Relaxed structures from a DFT study of a Mo vacancy near the interface of amorphous SiO2 on monolayer MoS2

They can include metastable forms and reference structures, such as a clean host or a free molecule. Learned potentials proposed many of the starting structures, and made any amorphous part.

A periodic cell (H8Mo15O86S32Si41, charge +2), relaxed in r2SCAN+rVV10:
182
Lattice="12.6898 0 0 0 10.9897 0 0 0 22.2049" pbc="T T T"
S 5.588 2.767 1.45
S 0.81 0.008 1.53
S 7.194 0.037 1.495
S 10.348 0.052 1.539
S 8.789 2.782 1.506
S 7.257 5.544 1.488
S 10.382 5.543 1.546
S 4.125 5.56 1.48
S 5.611 8.277 1.48
S 8.783 8.299 1.497
S 11.888 8.309 1.547
S 3.991 10.981 1.468
S 11.944 2.811 1.574
S 0.808 5.616 1.594
S 2.423 8.251 1.56
S 2.375 3.079 2.047
Mo 4.112 1.753 3.046
Mo 7.181 1.887 3.044
Mo 5.617 4.668 2.967
Mo 7.201 7.377 3.043
Mo 5.601 10.112 3.043
Mo 0.715 1.755 3.124
Mo 10.34 1.884 3.109
Mo 8.768 4.596 3.074
Mo 0.77 7.379 3.078
Mo 4.071 7.376 3.104
Mo 10.317 7.377 3.098
Mo 2.418 10.126 3.087
Mo 8.755 10.108 3.072
Mo 11.912 10.113 3.115
Mo 11.899 4.676 3.188
S 2.449 3.077 4.14
S 4.027 0.015 4.636
S 10.306 0.031 4.648
S 7.169 0.054 4.614
S 5.58 2.808 4.582
S 7.15 5.541 4.603
S 4.03 5.607 4.574
S 2.42 8.258 4.631
S 5.651 8.311 4.612
S 8.733 8.29 4.644
S 8.736 2.782 4.65
S 11.928 2.783 4.69
S 0.69 5.566 4.7
S 10.257 5.554 4.671
S 11.894 8.281 4.674
S 0.827 10.988 4.697
O 11.18 1.393 7.104
O 4.567 9.528 7.312
H 4.337 8.6 7.413
H 10.778 0.623 7.523
O 9.625 9.085 7.643
O 10.995 3.992 7.66
H 10.191 8.294 7.689
O 0.659 2.755 7.911
O 11.133 6.675 7.864
H 12.049 6.965 7.923
O 7.153 9.832 7.942
Si 11.718 2.598 8.06
Si 5.624 10.084 8.432
O 5.289 0.659 8.629
Si 10.847 5.267 8.675
Si 8.381 9.063 8.691
O 3.109 2.129 8.841
O 7.99 7.549 9.093
Si 1.561 2.324 9.218
O 9.322 5.307 9.185
O 5.519 3.119 9.431
Si 4.575 1.822 9.496
O 6.613 5.396 9.489
O 11.396 2.246 9.616
O 0.912 0.903 9.73
O 12.002 5.097 9.783
Si 8.031 6.104 9.793
O 5.487 9.265 9.805
O 8.729 9.841 10.053
Si 5.543 4.486 10.296
O 4.052 5.098 10.262
Si 12.138 1.052 10.448
O 1.32 3.437 10.382
O 1.65 6.033 10.438
O 11.178 10.743 10.367
Si 0.592 4.844 10.741
O 3.691 7.618 10.672
Si 4.519 8.922 11.048
Si 9.679 10.694 11.014
O 9.099 1.226 11.106
O 4.426 1.505 11.071
Si 3.139 6.166 11.051
O 3.456 10.117 11.275
O 8.143 6.064 11.403
O 5.878 4.342 11.879
O 12.432 1.445 11.988
O 10.581 5.953 12.003
Si 3.744 0.483 12.121
O 9.144 3.646 12.171
O 0.198 4.967 12.317
O 5.465 8.737 12.35
O 6.979 2.117 12.418
Si 8.603 2.128 12.365
Si 9.161 5.267 12.371
O 0.745 10.058 12.507
O 9.711 10.063 12.509
O 2.362 1.138 12.626
O 3.125 5.946 12.661
O 12.547 7.589 12.761
Si 0.842 0.651 12.879
Si 11.898 6.118 12.928
Si 6.065 3.278 13.081
O 4.763 0.068 13.313
Si 0.705 8.76 13.471
Si 5.784 9.81 13.536
O 7.303 10.324 13.507
O 9.084 1.312 13.7
O 4.655 2.781 13.721
O 2.228 8.218 13.695
Si 8.859 10.681 13.763
O 8.88 5.575 13.92
Si 2.782 6.728 14.041
O 0.469 0.872 14.425
O 6.894 3.874 14.35
O 11.415 5.988 14.471
O 1.597 6.008 14.911
O 4.145 6.814 14.926
O 5.543 9.085 14.947
O 0.072 9.276 14.888
Si 9.907 6.022 15.082
O 9.369 10.059 15.148
Si 4.073 2.841 15.242
O 2.862 3.877 15.294
O 9.317 7.448 15.56
Si 0.275 10.736 15.575
O 3.542 1.397 15.73
Si 4.827 7.953 15.845
Si 6.793 3.636 15.951
Si 1.806 4.843 16.023
O 5.226 3.367 16.265
O 9.932 4.974 16.314
Si 9.246 8.897 16.258
O 7.65 2.326 16.417
O 11.739 0.234 16.47
O 0.524 3.943 16.494
O 1.608 10.719 16.486
O 3.673 8.684 16.721
O 7.377 4.883 16.821
O 5.941 7.394 16.905
Si 2.67 0.844 16.973
O 7.868 9.149 17.1
O 10.53 8.923 17.233
O 2.396 5.511 17.393
Si 8.86 4.884 17.52
O 9.616 1.075 17.673
O 1.911 2.058 17.726
Si 11.188 0.821 17.86
Si 8.379 2.081 17.855
Si 0.625 3.049 17.868
O 3.643 0.078 18.014
Si 6.683 8.412 17.95
Si 3.861 9.465 18.126
O 11.995 2.185 18.219
O 8.975 3.511 18.369
O 9.175 6.124 18.489
O 5.448 9.319 18.549
H 6.708 0.863 18.736
O 0.001 8.456 18.708
Si 11.182 9.066 18.693
O 7.333 1.554 18.975
Si 2.099 5.261 18.98
O 11.349 10.663 19.023
O 0.964 4.085 19.076
O 2.72 8.876 19.12
H 4.064 4.265 19.291
O 7.434 7.826 19.265
Si 8.911 7.235 19.624
Si 1.333 8.179 19.609
O 1.552 6.587 19.72
O 10.133 8.313 19.702
O 3.464 4.851 19.759
O 8.86 6.562 21.108
O 1.008 8.742 21.116
H 0.689 9.649 21.124
H 8.27 5.805 21.167

A periodic cell (H8Mo15O86S32Si41, charge +2), relaxed in r2SCAN+rVV10:
182
Lattice="12.6898 0 0 0 10.9897 0 0 0 22.2049" pbc="T T T"
S 8.748 2.737 1.542
S 11.956 2.72 1.463
S 0.732 5.525 1.476
S 10.278 5.508 1.503
S 11.925 8.233 1.507
S 8.76 8.255 1.531
S 0.869 10.942 1.503
S 10.34 10.979 1.517
S 7.185 0.014 1.585
S 5.599 2.77 1.637
S 7.157 5.485 1.597
S 2.465 8.209 1.587
S 5.651 8.267 1.585
S 4.05 10.959 1.571
S 4.049 5.562 1.664
S 2.483 3.04 2.089
Mo 11.93 4.631 2.966
Mo 0.74 1.715 3.078
Mo 10.366 1.841 3.067
Mo 8.793 4.551 3.113
Mo 0.795 7.335 3.104
Mo 4.094 7.333 3.131
Mo 7.227 7.332 3.128
Mo 10.344 7.332 3.076
Mo 2.442 10.082 3.122
Mo 8.78 10.063 3.106
Mo 11.939 10.066 3.064
Mo 4.138 1.708 3.173
Mo 7.208 1.843 3.16
Mo 5.627 10.069 3.163
Mo 5.647 4.625 3.261
S 2.397 3.031 4.182
S 10.367 0.003 4.623
S 11.966 2.781 4.583
S 10.415 5.497 4.623
S 0.826 5.564 4.58
S 11.908 8.266 4.636
S 8.83 2.739 4.687
S 7.305 5.514 4.716
S 2.425 8.214 4.661
S 5.66 8.233 4.716
S 8.807 8.244 4.676
S 4.019 10.939 4.738
S 0.82 10.959 4.668
S 7.232 10.979 4.703
S 5.623 2.719 4.769
S 4.166 5.519 4.76
O 11.181 1.452 7.047
O 4.536 9.462 7.393
H 10.776 0.676 7.452
H 4.332 8.533 7.532
O 10.999 4.035 7.641
O 9.609 9.101 7.635
H 10.179 8.313 7.68
O 0.658 2.789 7.889
O 11.128 6.716 7.869
H 12.04 7.016 7.945
O 7.135 9.836 7.942
Si 11.717 2.635 8.029
Si 5.613 10.084 8.457
O 5.261 0.662 8.594
Si 10.847 5.3 8.666
Si 8.369 9.075 8.688
O 3.102 2.156 8.816
O 7.978 7.56 9.089
Si 1.556 2.35 9.196
O 9.322 5.326 9.177
O 5.518 3.116 9.42
Si 4.562 1.826 9.473
O 6.613 5.396 9.473
O 11.385 2.262 9.579
O 0.905 0.928 9.703
O 12.004 5.125 9.771
Si 8.026 6.113 9.786
O 5.525 9.328 9.87
O 8.724 9.851 10.047
O 4.049 5.098 10.241
Si 5.541 4.487 10.278
Si 12.129 1.074 10.42
O 1.316 3.46 10.364
O 1.656 6.057 10.42
O 11.171 10.762 10.351
O 3.727 7.621 10.63
Si 0.596 4.87 10.726
O 4.404 1.495 11.043
Si 3.15 6.181 11.026
Si 9.675 10.708 11.004
O 9.095 1.239 11.096
Si 4.521 8.93 11.067
O 3.435 10.104 11.29
O 8.134 6.072 11.396
O 5.874 4.351 11.861
O 12.425 1.471 11.959
O 10.574 5.955 11.992
Si 3.729 0.486 12.111
O 9.133 3.655 12.166
O 0.202 4.991 12.302
O 6.968 2.124 12.404
Si 8.593 2.136 12.356
Si 9.153 5.275 12.365
O 5.435 8.726 12.388
O 0.722 10.077 12.486
O 9.707 10.078 12.499
O 2.35 1.147 12.618
O 3.133 5.974 12.638
O 12.528 7.607 12.741
Si 0.824 0.669 12.859
Si 11.891 6.132 12.914
Si 6.059 3.289 13.065
O 4.762 0.088 13.297
Si 0.689 8.778 13.448
Si 5.771 9.825 13.546
O 7.296 10.322 13.503
O 9.07 1.32 13.692
O 4.648 2.797 13.703
O 2.213 8.237 13.668
Si 8.851 10.688 13.755
O 8.876 5.586 13.915
Si 2.776 6.751 14.017
O 6.888 3.89 14.332
O 0.439 0.889 14.403
O 11.411 6.001 14.458
O 1.591 6.024 14.881
O 4.135 6.843 14.907
O 0.058 9.291 14.867
O 5.518 9.129 14.97
Si 9.905 6.037 15.074
O 9.367 10.072 15.141
Si 4.065 2.86 15.223
O 2.846 3.886 15.267
O 9.315 7.464 15.549
Si 0.264 10.751 15.554
O 3.546 1.414 15.716
Si 4.807 7.973 15.844
Si 6.784 3.659 15.934
Si 1.794 4.857 15.994
O 5.214 3.4 16.245
O 9.931 4.995 16.311
Si 9.241 8.91 16.251
O 7.632 2.345 16.402
O 1.609 10.733 16.446
O 11.738 0.239 16.466
O 0.511 3.96 16.468
O 3.647 8.683 16.727
O 7.373 4.904 16.803
Si 2.663 0.858 16.948
O 5.925 7.408 16.896
O 7.858 9.161 17.086
O 10.52 8.934 17.233
O 2.387 5.525 17.363
Si 8.852 4.902 17.511
O 9.606 1.095 17.642
O 1.894 2.069 17.695
Si 11.175 0.837 17.846
Si 8.366 2.096 17.837
Si 0.612 3.064 17.842
Si 6.669 8.43 17.937
O 3.627 0.093 17.997
Si 3.845 9.481 18.122
O 11.982 2.204 18.199
O 8.961 3.525 18.355
O 9.16 6.138 18.488
O 5.436 9.34 18.534
H 6.703 0.869 18.718
O 12.678 8.486 18.723
Si 11.166 9.085 18.696
O 7.326 1.56 18.957
O 0.958 4.099 19.048
Si 2.093 5.274 18.95
O 11.322 10.685 19.017
O 2.708 8.903 19.126
H 4.062 4.284 19.255
O 7.417 7.844 19.253
Si 8.89 7.252 19.62
Si 1.327 8.191 19.61
O 3.46 4.867 19.725
O 1.544 6.599 19.691
O 10.118 8.325 19.702
O 8.819 6.588 21.108
O 1.018 8.724 21.131
H 8.17 5.883 21.186
H 0.726 9.64 21.163

A periodic cell (H8Mo15O86S32Si41, charge +2), relaxed in r2SCAN+rVV10:
182
Lattice="12.6898 0 0 0 10.9897 0 0 0 22.2049" pbc="T T T"
S 7.241 0.008 1.519
S 2.444 2.701 1.519
S 8.82 2.724 1.51
S 12.005 2.721 1.493
S 5.627 2.769 1.534
S 7.278 5.491 1.532
S 10.403 5.487 1.496
S 2.519 8.172 1.536
S 8.851 8.247 1.506
S 12.007 8.195 1.505
S 5.697 8.252 1.528
S 0.901 10.921 1.497
S 4.061 10.968 1.506
S 10.414 10.967 1.5
S 0.928 5.426 1.563
S 4.13 5.513 1.584
Mo 0.901 1.764 3.05
Mo 11.986 4.574 3.047
Mo 4.029 1.814 3.063
Mo 7.232 1.836 3.082
Mo 10.418 1.809 3.063
Mo 8.855 4.546 3.077
Mo 5.678 4.62 3.104
Mo 0.897 7.282 3.069
Mo 4.147 7.316 3.114
Mo 7.289 7.33 3.074
Mo 10.424 7.308 3.07
Mo 2.489 10.031 3.07
Mo 11.999 10.042 3.06
Mo 5.668 10.086 3.082
Mo 8.837 10.064 3.07
S 0.947 5.423 4.541
S 4.047 0.002 4.628
S 7.251 0.005 4.636
S 8.841 2.72 4.642
S 12.02 2.737 4.596
S 2.447 2.764 4.553
S 5.622 2.755 4.634
S 7.305 5.505 4.65
S 10.426 5.483 4.635
S 2.495 8.199 4.642
S 8.854 8.241 4.638
S 12.005 8.212 4.632
S 5.727 8.27 4.642
S 0.893 10.943 4.627
S 10.418 10.967 4.619
S 4.205 5.574 4.705
O 11.132 1.441 7.069
O 4.541 9.49 7.32
H 10.739 0.663 7.482
H 4.308 8.567 7.455
O 9.589 9.087 7.642
O 10.973 4.024 7.653
H 10.158 8.298 7.69
O 0.626 2.772 7.905
O 11.121 6.703 7.885
O 7.121 9.838 7.943
Si 11.685 2.621 8.046
H 12.018 7.026 8.024
Si 5.59 10.08 8.431
O 5.243 0.655 8.609
Si 10.824 5.287 8.68
Si 8.346 9.067 8.693
O 3.077 2.139 8.834
O 7.951 7.553 9.094
Si 1.529 2.333 9.207
O 9.297 5.319 9.184
O 5.492 3.112 9.427
Si 4.54 1.819 9.485
O 6.587 5.391 9.485
O 11.359 2.251 9.598
O 0.878 0.91 9.714
O 11.975 5.107 9.79
Si 8.001 6.107 9.793
O 5.465 9.281 9.817
O 8.699 9.84 10.056
Si 5.516 4.48 10.29
O 4.024 5.091 10.258
Si 12.104 1.06 10.433
O 1.289 3.441 10.379
O 1.626 6.036 10.437
O 11.146 10.749 10.357
Si 0.568 4.849 10.742
O 3.678 7.612 10.662
Si 3.118 6.165 11.047
Si 9.651 10.697 11.011
O 9.071 1.228 11.105
O 4.393 1.494 11.057
Si 4.494 8.921 11.052
O 3.421 10.106 11.282
O 8.114 6.067 11.403
O 5.853 4.34 11.873
O 12.402 1.451 11.973
O 10.553 5.951 12.003
Si 3.713 0.48 12.116
O 9.112 3.649 12.171
O 0.174 4.971 12.319
O 6.95 2.116 12.419
Si 8.574 2.129 12.365
Si 9.131 5.269 12.371
O 5.437 8.735 12.355
O 0.71 10.061 12.498
O 9.689 10.068 12.508
O 2.331 1.137 12.621
O 3.102 5.95 12.658
O 12.515 7.592 12.757
Si 0.808 0.654 12.868
Si 11.87 6.12 12.927
Si 6.037 3.279 13.077
O 4.739 0.073 13.306
Si 0.675 8.764 13.463
Si 5.758 9.815 13.535
O 7.279 10.324 13.505
O 9.058 1.313 13.7
O 4.626 2.786 13.716
O 2.199 8.222 13.686
Si 8.835 10.682 13.763
O 8.852 5.579 13.921
Si 2.756 6.734 14.036
O 6.865 3.88 14.346
O 0.431 0.875 14.414
O 11.389 5.989 14.47
O 1.571 6.016 14.908
O 4.119 6.823 14.92
O 5.515 9.096 14.949
O 0.043 9.28 14.882
Si 9.881 6.024 15.082
O 9.347 10.061 15.148
Si 4.044 2.848 15.237
O 2.831 3.881 15.288
O 9.295 7.451 15.561
Si 0.246 10.741 15.566
O 3.517 1.402 15.726
Si 4.801 7.96 15.842
Si 6.764 3.644 15.947
Si 1.778 4.848 16.019
O 5.196 3.377 16.26
O 9.905 4.976 16.314
Si 9.226 8.9 16.259
O 7.617 2.332 16.413
O 11.715 0.235 16.47
O 0.495 3.95 16.49
O 1.584 10.724 16.471
O 3.645 8.687 16.718
O 7.35 4.89 16.816
O 5.915 7.4 16.901
Si 2.642 0.848 16.965
O 7.846 9.152 17.1
O 10.508 8.923 17.237
O 2.37 5.513 17.39
Si 8.831 4.888 17.518
O 9.588 1.083 17.66
O 1.88 2.06 17.718
Si 8.348 2.085 17.85
Si 11.158 0.827 17.855
Si 0.596 3.053 17.862
Si 6.657 8.418 17.947
O 3.613 0.083 18.008
Si 3.836 9.472 18.121
O 11.965 2.192 18.213
O 8.943 3.515 18.367
O 9.146 6.128 18.488
O 5.423 9.328 18.543
H 6.682 0.862 18.731
O 12.664 8.47 18.729
Si 11.153 9.074 18.701
O 7.307 1.552 18.97
Si 2.072 5.262 18.977
O 11.311 10.673 19.023
O 0.937 4.087 19.072
O 2.697 8.881 19.117
H 4.023 4.244 19.316
O 7.405 7.831 19.264
Si 8.88 7.239 19.623
Si 1.315 8.182 19.613
O 1.522 6.589 19.716
O 10.103 8.316 19.706
O 3.436 4.861 19.76
O 8.824 6.561 21.106
O 1.017 8.734 21.131
H 8.226 5.81 21.162
H 0.806 9.672 21.162

A periodic cell (H8Mo15O86S32Si41, charge +3, net moment 1 μB), relaxed in r2SCAN+rVV10:
182
Lattice="12.6898 0 0 0 10.9897 0 0 0 22.2049" pbc="T T T"
S 0.841 0.026 1.464
S 4.015 0.072 1.482
S 7.198 0.097 1.481
S 10.356 0.08 1.468
S 2.407 2.752 1.517
S 5.602 2.827 1.505
S 8.785 2.819 1.484
S 11.963 2.834 1.458
S 0.755 5.624 1.479
S 7.209 5.567 1.474
S 10.331 5.59 1.465
S 2.442 8.296 1.5
S 5.621 8.344 1.472
S 8.76 8.326 1.483
S 11.916 8.32 1.466
S 3.76 5.421 2.042
Mo 0.854 1.847 3.008
Mo 10.38 1.915 3.031
Mo 8.793 4.648 3.048
Mo 11.909 4.697 3.008
Mo 7.171 7.388 3.04
Mo 10.345 7.41 3.038
Mo 2.426 10.134 3.047
Mo 5.625 10.17 3.05
Mo 8.773 10.155 3.038
Mo 11.933 10.152 3.032
Mo 4.017 1.852 3.083
Mo 7.199 1.911 3.058
Mo 5.77 4.617 3.08
Mo 0.778 7.433 3.059
Mo 4.078 7.565 3.084
S 3.79 5.44 4.136
S 0.789 5.614 4.542
S 4.025 0.047 4.616
S 0.833 0.065 4.608
S 7.211 0.086 4.619
S 10.353 0.082 4.585
S 2.436 2.75 4.563
S 5.619 2.815 4.644
S 8.814 2.815 4.613
S 11.985 2.852 4.554
S 7.242 5.584 4.646
S 10.365 5.584 4.608
S 2.42 8.321 4.636
S 8.765 8.325 4.593
S 11.9 8.345 4.614
S 5.652 8.354 4.636
O 11.221 1.438 7.014
O 4.611 9.563 7.208
H 10.795 0.674 7.421
H 3.676 9.648 7.424
O 11.034 4.008 7.648
O 9.594 9.028 7.598
H 10.185 8.259 7.691
O 0.69 2.745 7.923
O 7.115 9.751 7.892
Si 11.746 2.602 8.033
O 11.189 6.679 7.96
H 12.061 7.022 8.185
Si 5.611 10.043 8.422
O 5.318 0.609 8.748
Si 10.868 5.244 8.712
Si 8.359 9.02 8.663
O 3.115 2.05 8.874
O 8.007 7.513 9.106
Si 1.565 2.273 9.234
O 9.333 5.268 9.191
O 5.497 3.113 9.44
O 6.631 5.361 9.502
Si 4.582 1.8 9.556
O 11.383 2.191 9.565
O 0.893 0.845 9.699
O 5.413 9.146 9.734
O 11.995 5.012 9.834
Si 8.047 6.068 9.808
O 8.687 9.852 9.997
Si 5.545 4.477 10.311
O 4.073 5.127 10.288
O 11.145 10.7 10.337
Si 12.117 1 10.415
O 1.321 3.363 10.419
O 1.636 5.96 10.464
Si 0.591 4.769 10.786
O 3.58 7.632 10.752
Si 4.486 8.907 11.032
Si 9.646 10.669 10.983
O 9.083 1.206 11.099
O 4.429 1.552 11.143
Si 3.114 6.144 11.091
O 3.481 10.158 11.227
O 8.159 6.033 11.418
O 5.885 4.308 11.893
O 12.41 1.386 11.956
O 10.596 5.918 12.03
Si 3.736 0.485 12.144
O 9.151 3.615 12.184
O 5.464 8.742 12.312
Si 8.608 2.101 12.37
O 0.199 4.9 12.362
Si 9.174 5.237 12.39
O 6.982 2.093 12.458
O 0.747 10.01 12.51
O 9.67 10.02 12.472
O 2.336 1.111 12.635
O 3.103 5.895 12.697
O 12.571 7.534 12.785
Si 0.817 0.608 12.869
Si 11.912 6.07 12.961
Si 6.056 3.258 13.108
O 4.735 0.035 13.34
Si 0.714 8.721 13.488
Si 5.769 9.781 13.53
O 7.284 10.308 13.508
O 9.089 1.264 13.695
O 2.239 8.188 13.724
Si 8.847 10.631 13.748
O 4.649 2.764 13.753
O 8.887 5.534 13.941
Si 2.776 6.692 14.073
O 0.425 0.838 14.41
O 6.888 3.858 14.374
O 11.419 5.949 14.502
O 4.146 6.763 14.949
O 5.547 9.025 14.926
O 0.066 9.245 14.896
O 1.59 5.991 14.957
Si 9.911 5.979 15.107
O 9.371 10 15.124
Si 4.066 2.825 15.275
O 2.858 3.862 15.341
O 9.312 7.399 15.594
Si 0.26 10.712 15.572
O 3.542 1.38 15.763
Si 4.83 7.916 15.849
Si 6.789 3.619 15.975
Si 1.8 4.826 16.068
O 5.224 3.35 16.296
O 9.932 4.929 16.338
Si 9.241 8.862 16.259
O 7.64 2.302 16.436
O 11.731 0.207 16.482
O 0.517 3.925 16.534
O 1.598 10.706 16.476
O 3.68 8.666 16.713
O 7.378 4.86 16.846
O 5.943 7.368 16.916
Si 2.656 0.819 16.992
O 7.862 9.132 17.097
O 10.518 8.902 17.244
O 2.386 5.487 17.447
Si 8.86 4.849 17.543
O 9.607 1.044 17.683
O 1.896 2.027 17.755
Si 11.181 0.795 17.871
Si 8.371 2.048 17.873
Si 0.614 3.021 17.9
O 3.617 0.042 18.035
Si 6.682 8.395 17.953
Si 3.858 9.432 18.126
O 11.98 2.16 18.241
O 8.961 3.477 18.4
O 9.181 6.082 18.521
O 5.445 9.297 18.556
H 6.702 0.82 18.742
O 12.68 8.43 18.721
Si 11.172 9.043 18.702
O 7.323 1.512 18.988
Si 2.075 5.234 19.029
O 11.341 10.638 19.037
O 0.949 4.05 19.118
O 2.722 8.816 19.115
O 7.44 7.816 19.271
H 4.036 4.244 19.384
Si 8.906 7.212 19.632
Si 1.326 8.152 19.614
O 10.126 8.292 19.721
O 3.431 4.84 19.836
O 1.516 6.559 19.771
H 8.55 5.592 21.053
O 8.834 6.51 21.113
O 1.014 8.759 21.115
H 0.721 9.676 21.082

A periodic cell (H8Mo15O86S32Si41, charge +3, net moment 1 μB), relaxed in r2SCAN+rVV10:
182
Lattice="12.6898 0 0 0 10.9897 0 0 0 22.2049" pbc="T T T"
S 11.875 2.829 1.431
S 0.776 0.021 1.451
S 3.99 0.057 1.492
S 7.144 0.088 1.509
S 10.276 0.074 1.48
S 5.594 2.825 1.504
S 8.721 2.837 1.491
S 0.664 5.638 1.496
S 7.149 5.578 1.492
S 10.236 5.602 1.48
S 8.691 8.322 1.5
S 11.863 8.312 1.5
S 5.574 8.351 1.512
S 2.383 8.324 1.576
S 2.377 2.993 1.957
S 3.726 5.512 2.142
Mo 0.636 1.771 3.021
Mo 10.302 1.929 3.033
Mo 11.85 4.725 2.97
Mo 11.861 10.161 3.042
Mo 4.105 1.794 3.078
Mo 7.168 1.915 3.078
Mo 5.738 4.621 3.109
Mo 8.73 4.653 3.074
Mo 0.705 7.446 3.136
Mo 7.119 7.391 3.078
Mo 10.27 7.414 3.058
Mo 8.711 10.148 3.058
Mo 2.366 10.199 3.084
Mo 5.578 10.169 3.095
Mo 4.042 7.631 3.151
S 2.32 3.082 4.053
S 3.837 5.524 4.236
S 0.742 0.071 4.642
S 7.175 0.089 4.648
S 10.282 0.093 4.593
S 8.763 2.823 4.637
S 11.895 2.866 4.561
S 10.324 5.582 4.617
S 0.686 5.695 4.615
S 8.708 8.323 4.628
S 11.804 8.382 4.635
S 3.978 0.082 4.674
S 5.603 2.805 4.676
S 7.197 5.581 4.69
S 2.357 8.38 4.685
S 5.627 8.378 4.703
O 11.261 1.441 6.994
O 4.605 9.54 7.245
H 10.829 0.68 7.4
H 3.679 9.561 7.507
O 11.059 4.012 7.633
O 9.607 9.026 7.577
H 10.2 8.259 7.678
O 0.72 2.751 7.903
O 11.21 6.684 7.95
O 7.127 9.745 7.878
Si 11.776 2.609 8.021
H 12.076 7.031 8.188
Si 5.631 10.043 8.432
Si 8.377 9.02 8.65
O 5.341 0.614 8.729
Si 10.889 5.247 8.702
O 3.14 2.056 8.854
O 8.031 7.513 9.095
Si 1.592 2.277 9.222
O 9.353 5.267 9.176
O 5.521 3.114 9.432
Si 4.605 1.803 9.545
O 11.408 2.193 9.547
O 6.652 5.363 9.492
O 0.915 0.85 9.681
O 12.019 5.015 9.819
Si 8.069 6.068 9.8
O 5.46 9.168 9.761
O 8.71 9.86 9.976
Si 5.567 4.478 10.306
O 4.093 5.125 10.271
O 11.167 10.703 10.322
Si 12.139 1.001 10.401
O 1.345 3.369 10.402
O 1.66 5.967 10.447
O 3.615 7.633 10.724
Si 0.616 4.776 10.774
Si 4.51 8.907 11.041
Si 9.665 10.673 10.971
O 9.107 1.21 11.084
O 4.441 1.548 11.126
Si 3.14 6.148 11.074
O 3.497 10.152 11.228
O 8.184 6.033 11.408
O 12.433 1.393 11.94
O 5.902 4.317 11.886
O 10.619 5.914 12.018
Si 3.754 0.486 12.137
O 9.172 3.615 12.174
O 0.225 4.907 12.348
O 5.47 8.732 12.331
O 7 2.095 12.433
Si 8.625 2.1 12.359
Si 9.196 5.234 12.382
O 0.762 10.015 12.498
O 9.684 10.018 12.455
O 2.354 1.113 12.626
O 3.127 5.906 12.68
O 12.588 7.538 12.771
Si 0.834 0.612 12.859
Si 11.933 6.072 12.95
Si 6.082 3.257 13.094
O 4.757 0.042 13.33
Si 0.729 8.725 13.476
Si 5.785 9.787 13.535
O 7.303 10.304 13.506
O 9.112 1.264 13.68
O 4.673 2.765 13.74
O 2.255 8.193 13.711
Si 8.867 10.634 13.736
O 8.911 5.536 13.932
Si 2.797 6.698 14.058
O 0.437 0.842 14.397
O 6.915 3.854 14.361
O 11.443 5.951 14.491
O 1.612 5.992 14.94
O 4.166 6.773 14.935
O 5.554 9.047 14.938
O 0.082 9.249 14.884
Si 9.934 5.982 15.098
O 9.397 10.002 15.111
Si 4.092 2.828 15.262
O 2.88 3.861 15.323
O 9.337 7.403 15.583
Si 0.278 10.715 15.56
O 3.568 1.382 15.751
Si 4.844 7.92 15.846
Si 6.814 3.619 15.962
Si 1.823 4.825 16.05
Si 9.264 8.866 16.247
O 5.247 3.355 16.282
O 9.958 4.936 16.333
O 7.666 2.305 16.428
O 11.754 0.209 16.477
O 0.54 3.927 16.52
O 1.621 10.708 16.456
O 3.688 8.653 16.719
O 7.402 4.862 16.834
O 5.961 7.371 16.908
Si 2.679 0.82 16.976
O 7.883 9.135 17.083
O 10.539 8.905 17.237
O 2.411 5.488 17.428
Si 8.882 4.851 17.533
O 9.629 1.047 17.682
O 1.917 2.027 17.741
Si 11.203 0.798 17.865
Si 8.392 2.051 17.865
Si 0.637 3.023 17.885
Si 6.702 8.4 17.94
O 3.635 0.041 18.024
Si 3.874 9.432 18.123
O 12.003 2.163 18.234
O 8.985 3.48 18.392
O 9.198 6.084 18.516
O 5.464 9.3 18.546
H 6.711 0.838 18.727
O 0.011 8.431 18.721
Si 11.193 9.046 18.693
O 7.345 1.516 18.982
Si 2.103 5.234 19.01
O 11.366 10.64 19.032
O 0.975 4.052 19.104
O 2.744 8.824 19.124
H 4.083 4.278 19.328
O 7.46 7.824 19.259
Si 8.925 7.218 19.622
Si 1.348 8.15 19.612
O 10.148 8.295 19.714
O 3.461 4.83 19.81
O 1.548 6.558 19.758
H 8.51 5.626 21.056
O 8.845 6.526 21.109
O 1.026 8.749 21.117
H 0.634 9.628 21.071
